DFT results

An O atom (of a hydroxyl; neighbours In at 2.16 Å (which has 5 O), In at 2.36 Å (6 O); H at 0.976 Å; 0.98 Å from the defect) at interstitial H (charge +1; as a hydroxyl; nearest metals In at 2.6 Å, In at 2.6 Å, In at 3.0 Å, In at 3.4 Å and In at 3.4 Å) in amorphous In-Ga oxide (In:Ga = 1:1) (1 eV broadening, energy scale calibrated to ZnO's measured peak) was studied in r²SCAN with half a core hole (remark: such values missed their lab check; a learned potential made the glass), where its E_onset (O K-edge, σ = 0.25 Mb) equals 533.24 eV, its O K-edge absorption centroid position in the 528–548 eV window equals 539.33 eV, its oxygen K-edge absorption peak energy (1st of 2 peaks) equals 536.7 eV and its energy position of oxygen K-edge XANES peak 2 of 2 equals 538.8 eV.